DFT results

Within DFT-HSE06, a C dangling bond (backed by three Si) with added NH2 near the interface of Al2O3 on 4H-SiC(0001) (1.1 Å into the 4H-SiC from interface 2, the C face, (000-1), of 4H-SiC against Al2O3) (remark: one site in one model; the site was built around H, so may be tight; a lower structure may be missing; the passivant also bonds to other atoms; its depth differs with its charge; not checked against measurements) is found to have a passivation reaction energy (negative if exothermic) exchanging atoms with N2 molecules and H2 molecules (Fermi level at mid-gap of 4H-SiC) of -0.39 eV and a ΔE_pass for NH3 → 1/2 H2 passivation (exothermic < 0), EF at midgap of 4H-SiC of 0.72 eV.
a regular C-C bond with added NH near the interface of SiO2 on the polar faces of 4H-SiC (model 4) (at a depth of 1.1 Å in 4H-SiC, measured from interface 1 between its Si face (0001) and SiO2) was studied in DFT-r2SCAN (remark: one site in one model; a lower structure may be missing; the defect moves or rebonds away from this site; not checked against measurements), where its passivation reaction energy (negative if exothermic) exchanging atoms with N2 molecules and H2 molecules (Fermi level at mid-gap of 4H-SiC) equals -0.01 eV and its passivation reaction energy (negative if exothermic) from NH3, releasing H2 (Fermi level at mid-gap of 4H-SiC) equals 0.98 eV.